DFT results

Measurements on unstrained PbSe (NaCl type, Fm-3m) find a zone-centre TO phonon of 44 cm⁻¹ (77 K). With PBEsol, we obtain for lead selenide (PbSe) [Fm-3m] (on the lattice of PbS) (remark: without LO-TO splitting) a highest zone-center phonon frequency of 93 cm⁻¹. Calculations on As1 In4 P3 [Cm] with GFN1-xTB (tight binding) (remark: without LO-TO splitting) yield a highest zone-center phonon frequency of 341 cm⁻¹.